Computed values

- NaCl-type AlN with 25% Be and 25% Hf substitution on the cation sublattice, cell and ions relaxed to zero stress, single Al24Be12Hf12N48 SQS cell: r2SCAN+rVV10 (remark: not checked against measurements) lattice constant a 4.219 Å
- AlN(10-10), with one OH on each top Al and one H on each top N, recoil ejection of Al(OH) from the surface, kick along the outward normal to the group Al(OH) as a whole, which has 3 Al-N bonds to the surface and whose Al lies 2.16 Å below the highest atom, 0.93 nm² cell at 0 K: DFT-r2SCAN mean length of its Al-N bonds to the surface (before the kick) 1.89 Å, Al-O bond length within the group (before the kick) 1.73 Å, O-H bond length within the group (before the kick) 0.97 Å, total Bader charge of the group (before the kick) 1.60 e, Bader charge of the kicked Al (before the kick) 2.42 e, mean Bader charge of the N bonded to it (before the kick) -2.28 e
- bare wurtzite ZnO(10-10), reaction H2O → OH* + H* (dissociative adsorption), periodic cell with a 1.34 nm² cross section: HSE06-D3(BJ)//r2SCAN+rVV10 calculated gap of the thin slab with its surface states (before the step) 2.51 eV, highest occupied level of the slab (before the step, relative to vacuum) -6.72 eV, lowest unoccupied level of the slab (before the step, relative to vacuum) -4.21 eV, calculated gap of the thin slab with its surface states (at the transition state) 2.53 eV, calculated gap of the thin slab with its surface states (with the products adsorbed) 2.52 eV
- N_O near the a-Al2O3/a-InGa3Zn2O8 interface, distance to interface 1 = 1.2 Å, in a-Al2O3, nearest neighbors 2 × Al, 1 × Ga: DFT-HSE06 (remark: one site in one model; a metastable level; includes a wider rearrangement of the stack; not converged with the cell's size; this method missed its lab check) transition level above valence band of amorphous InGa3Zn2O8 (+3/+2) 1.17 eV, transition level below conduction band of amorphous InGa3Zn2O8 (+3/+2) 1.69 eV, transition level above valence band of amorphous Al2O3 (+3/+2) 0.89 eV, transition level below conduction band of amorphous Al2O3 (+3/+2) 4.55 eV